Computed values

[r²SCAN+rVV10] bare TiN(100), inhibitor layer of benzenethiol (bound by PhSH → C6H5S* + ½ H2), 1.78 nm² cell, 0.6 molecules per nm²: average length of the S–Ti bonds anchoring the molecules to the surface = 2.74 angstrom, average Bader charge on each molecule's largest adsorbed fragment = -0.70 e, change in the surface-normal dipole moment per cell compared with the uninhibited surface, positive if its positive end is on the vacuum side = -0.35 e Å